PBEsol run on monoclinic ordered GaP0.5As0.5 (No. 8), +3% axial strain in the [100] direction finished: E(ε) − E(0) = 6.784 meV per atom, stress along the uniaxial loading direction (positive for tension) = 3.538 GPa
PBE+D3(BJ) run on trigonal CdHgZnS3 (No. 156), (0001) biaxial strain, ε∥ = +2%, ε⊥ = 0 finished: E(ε) − E(0) = 7.355 meV per atom, mean in-plane stress (negative in compression) = 2.510 GPa
LDA run on SnGeSe2, sheet, +2% uniaxial strain along a shortest lattice vector, other dimensions held finished: E(ε) − E(0) = 2.798 meV per atom, uniaxial stress (tension positive) = 1.031 N/m
PBE run on AlTaSe2Te2, atomically thin sheet, uniaxial strain εxx = -3%, x ∥ shortest lattice vector (remark: doubtful) finished: E(ε) − E(0) = 5.543 meV per atom
SevenNet-l3i5 (machine-learned potential) run on tetragonal Cs2SnGeBr6 (No. 83), under biaxial strain of +2.4% in the (100) plane finished: E(ε) − E(0) = 4.578 meV per atom, mean in-plane stress (negative in compression) = 0.766 GPa
SevenNet-0 (machine-learned potential) run on YSc2InN4 (I4/mmm), -1.6% uniaxial strain along [110] finished: E(ε) − E(0) = 2.567 meV per atom, stress along the uniaxial loading direction (positive for tension) = -4.002 GPa
MACE-MPA-0 (machine-learned potential) run on orthorhombic SrTiO3 (No. 74), under biaxial strain of -0.8% in the (001) plane finished: E(ε) − E(0) = 1.687 meV per atom, mean in-plane stress (negative in compression) = -2.767 GPa
CHGNet 0.3.0 (machine-learned potential) run on Ga5P3As2 (R3m), +0.5% uniaxial strain along [0001] finished: E(ε) − E(0) = 0.110 meV per atom, stress along the uniaxial loading direction (positive for tension) = 0.320 GPa
PET-MAD-S 1.6 (machine-learned potential) run on Ni3In2S2 (R-3m), +3% uniaxial strain along [0001], other dimensions held finished: E(ε) − E(0) = 5.904 meV per atom, stress along the uniaxial loading direction (positive for tension) = 3.705 GPa
SCAN run on marcasite-type RuSb2, under biaxial strain of +2.4% in the (001) plane finished: E(ε) − E(0) = 23.71 meV per atom, mean in-plane stress (negative in compression) = 7.201 GPa
SevenNet-0+D3(BJ) (machine-learned potential) run on monoclinic As2Sb2SeTe5 (No. 6), (001) biaxial strain, ε∥ = +1%, ε⊥ = 0 finished: E(ε) − E(0) = 1.596 meV per atom, mean in-plane stress (negative in compression) = 0.866 GPa
PBEsol run on orthorhombic Mg3PAs (No. 67), +2.4% axial strain in the [001] direction finished: E(ε) − E(0) = 3.408 meV per atom, stress along the uniaxial loading direction (positive for tension) = 2.055 GPa
MACE-MPA-0 (machine-learned potential) run on rhombohedral Au5Ga (No. 155), under biaxial strain of +1% in the (11-20) plane finished: E(ε) − E(0) = 0.292 meV per atom, mean in-plane stress (negative in compression) = 0.260 GPa
PBEsol run on monoclinic ordered Ge0.25Si0.75O2 (No. 5), uniaxial ε_[010] = +2.4%, ε⊥ = 0 finished: E(ε) − E(0) = 0.791 meV per atom, stress along the uniaxial loading direction (positive for tension) = 1.105 GPa
r2SCAN run on rhombohedral ordered AlP0.5As0.5 (No. 160), (0001) biaxial strain, ε∥ = +2.4%, ε⊥ = 0 finished: E(ε) − E(0) = 15.15 meV per atom, mean in-plane stress (negative in compression) = 4.487 GPa
PET-OMAD-S (machine-learned potential) run on ordered W0.5Mo0.5S2, atomically thin sheet, biaxial in-plane strain ε = +2% finished: E(ε) − E(0) = 12.10 meV per atom, avg. in-plane σ2D (tension > 0) = 3.256 N/m